Calculated properties

SCAN run on AgPbN [P6_3mc, no. 186] (remark: doubtful) finished: DOS within ~0.2 eV of EF = 0.073 states/eV per atom
r2SCAN run on Pd2SeTe, sheet finished: DOS within ~0.2 eV of EF = 0.702 states/eV per atom
r2SCAN run on TaSiCSn [Pmm2, no. 25] finished: DOS within ~0.2 eV of EF = 0.572 states/eV per atom
RPBE run on La2RuAlO6 [P4/mmm, no. 123] finished: DOS within ~0.2 eV of EF = 0.359 states/eV per atom
WC run on Ba2TaIrO6 [P4/mmm, no. 123] finished: DOS within ~0.2 eV of EF = 0.265 states/eV per atom
WC run on PdNi3Si2 [P-3m1, no. 164] finished: DOS within ~0.2 eV of EF = 0.560 states/eV per atom
LDA run on LiVNCl [P-6m2, no. 187] finished: DOS within ~0.2 eV of EF = 0.575 states/eV per atom, DOS spin polarization near EF = -0.70 %, maximum atom-resolved spin moment = 0.507 Bohr magnetons
r2SCAN run on MoRu3 [P6_3/mmc, no. 194], (0001) plane strained biaxially by +3%, remaining dimensions unchanged finished: DOS within ~0.2 eV of EF = 0.993 states/eV per atom, average in-plane normal stress (+ tensile, − compressive) = 18.60 GPa
PBEsol run on vanadium(IV) telluride, 2D form, ε_biax = +1% in plane (remark: doubtful) finished: DOS within ~0.2 eV of EF = 0.635 states/eV per atom, maximum atom-resolved spin moment = 0.701 Bohr magnetons
PBEsol run on CoNiSi2 [P4/mmm, no. 123], ε_biax = -3.6% in the (100) plane finished: DOS within ~0.2 eV of EF = 0.577 states/eV per atom, energy difference ΔE with respect to the unstrained lattice = 8.689 meV/atom, average in-plane normal stress (+ tensile, − compressive) = -2.317 GPa
LDA run on hexagonal diplatinum silicide finished: DOS within ~0.2 eV of EF = 0.203 states/eV per atom
PBEsol run on VMnAl2B2 [Amm2], -1% biaxial strain in the (001) plane finished: DOS within ~0.2 eV of EF = 0.438 states/eV per atom, DOS spin polarization near EF = 32.72 %, maximum atom-resolved spin moment = 0.690 Bohr magnetons, energy difference ΔE with respect to the unstrained lattice = 2.113 meV/atom, average in-plane normal stress (+ tensile, − compressive) = -3.474 GPa